compound	symmetry	case	functional	lowest optical phonon at the zone centre (negative if imaginary) [cm⁻¹]
BeGaAlTe4	No. 82	(001)-plane biaxial strain: +1.6%	hybrid DFT (HSE06)	73.16
Hf2ZrGa3	No. 65	(001)-plane biaxial strain: +2.25%	DFT (r2SCAN)	100.5